DFT results

We ran the study of a defect (r²SCAN, against HSE06's band edges, with one trapped carrier's self-interaction removed) on a Sr atom occupying an Y lattice site (SrY) in YAuO2 in No. 166 and found that its defect's formation energy in mid-gap, under the growth that favours it is -0.25 eV.

When a Pb atom occupying a Bi lattice site (PbBi) in Bi6SeO12 in No. 148 is calculated with the study of a defect (r²SCAN, against HSE06's band edges), the defect's formation energy in mid-gap, under the growth that favours it is 0.26 eV.